According to r²SCAN, a (0001)-oriented Al6Fe10B surface [P-31m] has a surface energy of 1.9 J/m^2.